Computed values

Formula & Case & Functional & Remark & log10 of the first-order rate constant in s⁻¹ for barrier crossing from the adsorbed state at 300 °C & log10 of the first-order rate constant in s⁻¹ for barrier crossing from the adsorbed state at 400 °C \\
\hline
α-cristobalite SiO2(101) with 4.9 single silanols per nm² & reaction O-SiH2(SiH3)* + H2O → O-SiH2(OH)* + SiH4 (co-reactant's ligand exchange; following O-H* + Si3H8 → O-SiH2(SiH3)* + SiH4; the grafted Si is bonded to one O of the surface), 1.63 nm² cell & transition-state theory on rev-vdW-DF2//r2SCAN+rVV10 & r2SCAN+rVV10 missed its lab check on barriers & -1.0 & 0.8 \\